DFT results

Q: What does r2SCAN+rVV10 give for YK2RbCl6 in R3?
A: The energy separation ΔE to the next valence band is 0.00 eV.